Formula & Symmetry & Case & Functional & Remark & Result \\
\hline
SiC & P63mc & 4H polytype, in tension along [2-1-10], other stresses relaxed & PBEsol & the same calculation in r2SCAN missed its lab check & ideal tensile strength (first maximum of the true stress) 55.9 GPa \\
fluorine interstitial defect in amorphous In-Ga-Zn oxide of metal composition In:Ga:Zn = 2:2:1 & - & site where it relaxes to a fluoride ion in the -1 charge state, d(F–In) = 2.12, 2.18, 2.60 Å, E$_{F}$ = E$_{C}$, μ_F = ½E(F$_{2}$) & HSE06 & a learned potential made the glass; not checked against measurements; one site in one model & defect formation energy, q = -1 -2.96 eV \\
La-substituted ZnO (P63mc, Zn-site dopant fraction 6.25%, dopant concentration 2.6×10²¹ cm⁻³) & - & periodic neutral impurities, r2SCAN lattice of the undoped host, spin-orbit coupling neglected & TASK on r2SCAN geometries & not checked against measurements; the Fermi level is uncertain & electron Fermi energy referenced to the conduction band edge 1.648 eV \\
O atom in an interstitial site of the asymmetric 77° (9 -5 -4 -3)/(-3 8 -5 -7) GB in hcp Ru & - & site no. 22 of 116 in order of increasing energy from a machine-learning potential, 1.09 solutes per nm² & LAK + Landauer transport & the same calculation in r2SCAN missed its lab check on pure metals' clean boundaries & additional specific resistance due to the solute 0.062 fΩ m²; ASR (area-specific resistance) 0.775 fΩ m²; ⟨R⟩ for electrons impinging from the (9 -5 -4 -3) grain 53.5 %; ⟨R⟩ for electrons impinging from the (-3 8 -5 -7) grain 57.0 %; ballistic Landauer conductance per unit area 0.7133 ×10¹⁵ S/m² \\
InGaZnO$_{4}$ & #10 & antisite Zn on the In sublattice (Zn$_\text{In}$), Ga and Zn ordered in rows, charge 0, spin 1/2, on the In site with 6 O at a mean 2.19 Å, about C2h symmetry, nucleus: In with 6 O at 2.16 to 2.23 Å, 2.18 Å from the atom with the most spin, mean of 4 alike & PBEsol on HSE06 geometries & the isotropic part lacks core polarization & ¹¹⁵In isotropic hyperfine constant -21.0 MHz; axial component of the ¹¹⁵In hyperfine tensor, (A∥ − a$_{iso}$)/2 -0.25 MHz \\
interstitial H in amorphous In2O3 & - & mean over sites & HSE06 (relaxed in HSE06) + transition-state theory with r2SCAN prefactors & a learned potential made the glass; not checked against measurements & log₁₀ Γ (Γ in s⁻¹), minimum-barrier O-to-O proton hop, charge +1, T = 100 °C 6.5; log₁₀ Γ (Γ in s⁻¹), minimum-barrier O-to-O proton hop, charge +1, T = 250 °C 8.3; log₁₀ Γ (Γ in s⁻¹), minimum-barrier O-to-O proton hop, charge +1, T = 400 °C 9.3 \\
CuAl$_{2}$ & #140 & freestanding 0.99 nm (110) film, atomic layers: 9, termination: Al on both faces, as-cut spacing to next Al layer: 1.35 Å, temperature: 300 K, transport direction: [1-1-1] & RPBE on rescaled r2SCAN geometries & not checked against measurements & width-normalised Sharvin conductance G$_{Sh}$/W 12.6 G₀/nm; Sharvin conductance per unit area 0.965 ×10¹⁵ S/m²; Sharvin conductance per unit area relative to the bulk value 0.994; electrical conductivity normalized to the bulk value for the same constant relaxation time 0.773 \\
gas-phase dissociative electron attachment e⁻ + CdMe → Cd + CH3⁻ & - & - & ωB97M-V//ωB97X-D3(BJ) & not checked against measurements & thermodynamic threshold (T = 0 K) 0.41 eV \\
amorphous HfO2 with 6.7 OH per nm² & - & reaction Mo(C6H6)2 → Mo(C6H6)* + C6H6, 1.19 nm² cell, gas at 10 Pa & transition-state theory on optB88-vdW//r2SCAN+rVV10 & r2SCAN+rVV10 missed its lab check on sticking probabilities; a lower path may exist; a structure isn't fully relaxed; one patch of a glass that a learned potential made; the saddle covers only part of the step; the saddle may be that of another motion & log10 of the site-normalized net reaction rate in s⁻¹ at 150 °C, with competing channels neglected -6.4; log10 of the site-normalized net reaction rate in s⁻¹ at 250 °C, with competing channels neglected -4.2; log10 of the site-normalized net reaction rate in s⁻¹ at 350 °C, with competing channels neglected -3.4; log10 of the site-normalized net reaction rate in s⁻¹ at 450 °C, with competing channels neglected -2.9 \\
GaAs & #216 & O_As at the Ga core of the 90° Shockley partial dislocation, Burgers vector 1/6⟨112⟩, line along ⟨110⟩, glide plane (111), core structure: glide set, with the double-period reconstruction, one defect per 16.0 Å of line & HSE06 on r2SCAN geometries & not checked against measurements & lowest-formation-energy charge state in the dislocation core, E$_{F}$ at midgap 1 e; lowest-formation-energy charge state in the bulk crystal, E$_{F}$ at midgap 1 e; charge transition level ε(+1/-1) in the bulk, relative to the VBM 0.96 eV \\
carbon–oxygen neutral-atom pair in isolation & - & most stable electronic state found, E = 0 for the dissociated atoms & scalar-relativistic r2SCAN & not checked against measurements & E$_{int}$ at R = 0.05 Å 9976.2 eV; E$_{int}$ at R = 0.07 Å 6393.5 eV; E$_{int}$ at R = 0.1 Å 3843.1 eV; E$_{int}$ at R = 0.125 Å 2712.6 eV; E$_{int}$ at R = 0.15 Å 1993.5 eV; E$_{int}$ at R = 0.2 Å 1168.4 eV \\
fluorinated (10-10) facet of wurtzite-phase ZnO carrying 11.9 F per square nanometre & - & ligand transfer F* + HBr → Br* + HF, which hands Br to a top Zn atom (originally bonded to 4 F and 1 O), lateral cell area of 1.34 nm² & HSE06-D3(BJ)//r2SCAN+rVV10 & not checked against measurements; the surface is metastable, as it has a lower form & adsorption energy before reaction (negative if bound) -0.38 eV; overall reaction energy, separated reactants to separated products -0.86 eV; energy of reaction from the isolated reactants to the adsorbed products, without desorption -1.03 eV; energy of the desorbed gaseous product relative to its adsorbed state 0.17 eV \\
polar orthorhombic ZrO$_{2}$ whose cation sites are 3.12% Al and 3.12% Gd, with 1.56% of the O sites vacant to compensate & - & unstressed, one Zr$_{30}$AlGdO$_{63}$ SQS, uniform polarization inversion, polar → tetragonal → reversed polar & r2SCAN+rVV10 & this method missed its lab check; real films switch at far lower fields & intrinsic switching field from the maximum slope of the energy path, forward 7.6 MV/cm; intrinsic coercive field for backward switching, from the steepest slope of the energy path 7.1 MV/cm \\
SiH$_{3}$N(C(CH$_{3}$)(NCH$_{3}$))(CH$_{3}$) adsorbed on the Cu(111) surface & - & - & rev-vdW-DF2 & this method missed its lab check on binding energies; some starts fell apart, so it may be short-lived & ΔG of adsorption at 200 °C and a pressure of 10 Pa, harmonic adsorbate model 0.58 eV; ΔG of adsorption at 300 °C and a pressure of 10 Pa, harmonic adsorbate model 0.89 eV; ΔG of adsorption at 400 °C and a pressure of 10 Pa, harmonic adsorbate model 1.20 eV \\
a-SiBCN containing 8 at.% H (Si$_{28}$B$_{24}$N$_{54}$C$_{8}$H$_{10}$ cell) & - & reaction B-N + HF → B-F + H-N of one molecule with one B-N bond, for one 1.43 Å B–N linkage taken as typical, its target B having 3 bonds to N and its leaving N bridging 3 B at 111° and 123° to the linkage, with the molecule at the site before reaction & r2SCAN+rVV10 & the glass is a bond-switching model & internuclear distance r between the attacked boron and the leaving nitrogen 1.43 Å; d(B–F) between the attacked atom and the F from the molecule 3.48 Å; r(F_mol···H_transferred) 0.99 Å; distance between the leaving-group nitrogen and the transferring hydrogen 3.39 Å \\
gas-phase reaction Mo(MeCp)(CO)(NO) + B(OH)(OSiH3)2 → MoH(OB(OSiH3)2)(MeCp)(CO)(NO) & - & second reactant: a molecular model of boron's hydroxyl; surface modeled: silica & PBE0-D3(BJ)//ωB97X-D3(BJ) & not checked against measurements & enthalpy of the singlet transition state relative to the separated reactants at 298 K -19.3 kJ mol⁻¹ \\